Simulation summary

r²SCAN+rVV10 predicts that the point defect V_Te^{×} in rhombohedral Zn3In2Te6 (space group R3) (μ_Te at the Te-rich limit) has an E_f of 1.7 eV. DFT (r2SCAN) gives tetragonal Ag2BeSiS4 (space group I-4) a density of 4.14 g/cm3, an energy above the convex hull of competing phases of -3 meV/atom and a crystal binding energy relative to isolated atoms of 3.91 eV per atom.